Computed values

monoclinic TaTe2 in C2/m, #12 | r2SCAN | degree of current spin polarization (negative when minority-spin dominated): 0.00 % | smallest principal plasma frequency: 1.45 eV | largest principal value of the plasma frequency tensor: 3.53 eV | electron mean free path–resistivity product λρ_0: 38.1 10⁻¹⁶ Ω m² | product of bulk resistivity and mean free path along the most favourable axis: 18.4 10⁻¹⁶ Ω m² | resistivity–mean free path product along the least favorable axis: 84.1 10⁻¹⁶ Ω m²